Simulation summary

We ran GGA-PBEsol on the (001) surface of WMo2Si6 [Immm] (19.2 Å film) and found that its specific surface energy is 2.92 J m⁻².
We ran LDA on the rock-salt tantalum carbide(110) surface (film 11.0 angstroms in thickness) and found that its N(E) within ~0.2 eV of EF is 0.361 states/eV per atom.
We ran PBE+D3(BJ) on ordered AlSb₀.₇₅As₀.₂₅ [P-43m] and found that its bulk modulus K is 58 GPa.
When PtFeCo₃Ni₃ [P4mm] (biaxially strained by -1.5% in the (001) plane) is calculated with WC, the N(E) within ~0.4 eV of EF is 1.151 states/eV per atom, the degree of spin polarisation around EF is -51.43 % and the max. atomic spin moment ms is 2.684 μB.
When MgCo₆P₄ [P-6m2] is calculated with GGA-PBE, the N(E) within ~0.4 eV of EF is 0.599 states/eV per atom.
We ran GGA-PBEsol on S substituting for Se in Cu3TaSe4 [P-43m] (1 in 16) and found that its substitution energy is -0.32 eV.
We ran GGA-PBE on a (10-10) film of PtSb (about 11 Å thick) and found that its calculated Eg is 0.00 eV.
We ran rev-vdW-DF2 on a 2D sheet of PbGePBr [Pmn2₁] (number of layers: 2) and found that its cleavage energy is 0.33 J m⁻².